Crystal & Symmetry & Functional & Result \\
\hline
tetragonal LiYO₂ & - & r2SCAN & electronic dielectric constant 3.53; frequency of the lowest Γ-point optical mode -57 cm-1; highest Γ-point phonon frequency including LO–TO splitting 697 cm-1 \\
Sc₈O₁₁ & P1̄, triclinic & r2SCAN & electronic dielectric constant 5.65; minimum optical vibrational frequency 98 cm-1; highest Γ-point phonon frequency including LO–TO splitting 694 cm-1; maximum principal-axis Born charge Z* for Sc 5.58 e; highest principal index of refraction 2.45 \\
NaAuSe & Pnma & r2SCAN & electronic dielectric constant 6.11 \\
BiTiSbO6 & P-31c & r2SCAN & electronic dielectric constant 5.42; minimum optical vibrational frequency 35 cm-1; highest Γ-point phonon frequency including LO–TO splitting 705 cm-1 \\
Be(N₃)Cl & Pnma, orthorhombic & r2SCAN & electronic dielectric constant 2.79 \\
Ra₂BaI₃F₃ & Pmmn, orthorhombic & r2SCAN & electronic dielectric constant 3.42; minimum optical vibrational frequency 34 cm-1; phonon ω_max 289 cm-1 \\
sodium carbonate & C2/c, monoclinic & r2SCAN & electronic dielectric constant 2.27; minimum optical vibrational frequency -49 cm-1; highest Γ-point phonon frequency including LO–TO splitting 1566 cm-1 \\
Na₅LiO₂Se & P4/mmm, tetragonal & r2SCAN & electronic dielectric constant 3.14; frequency of the lowest Γ-point optical mode 103 cm-1; highest Γ-point phonon frequency including LO–TO splitting 828 cm-1; wavenumber of the lowest infrared-active vibration 117 cm-1; birefringence in the static limit 0.25 \\
K₂BaTa₂O₇ & I4/mmm, tetragonal & r2SCAN & electronic dielectric constant 3.94; frequency of the lowest Γ-point optical mode 69 cm-1; highest Γ-point phonon frequency including LO–TO splitting 828 cm-1; wavenumber of the lowest infrared-active vibration 109 cm-1; birefringence in the static limit 3.99 \\
potassium aluminate & I4̄2d, tetragonal & r2SCAN & electronic dielectric constant 2.58; minimum optical vibrational frequency 104 cm-1; highest Γ-point phonon frequency including LO–TO splitting 937 cm-1; frequency of K vibrating in phase with its periodic images 141 cm-1 \\
Al(SCN)S & P2₁/m, monoclinic & LDA & electronic dielectric constant 5.06; frequency of the lowest Γ-point optical mode 56 cm-1; highest Γ-point phonon frequency including LO–TO splitting 2209 cm-1; total hyperbolic bandwidth 251 cm-1; wavenumber of the lowest infrared-active vibration 56 cm-1 \\
Bi₂MoO₆ & Fmm2, orthorhombic & HSE06 & electronic dielectric constant 5.05; frequency of the lowest Γ-point optical mode 48 cm-1; highest Γ-point phonon frequency including LO–TO splitting 912 cm-1 \\
potassium iodate & R3c, rhombohedral & r2SCAN & electronic dielectric constant 3.29; frequency of the lowest Γ-point optical mode 31 cm-1; highest Γ-point phonon frequency including LO–TO splitting 812 cm-1; average frequency ω_avg of the polar lattice vibrations 58 cm-1 \\
CsPbClF₂ & I4mm, tetragonal & r2SCAN & electronic dielectric constant 3.11 \\
NaTl₃Th₂Te₆ & C2/m, monoclinic & r2SCAN & electronic dielectric constant 8.43 \\
KSbTe₂ & C2/c, monoclinic & r2SCAN & electronic dielectric constant 7.90 \\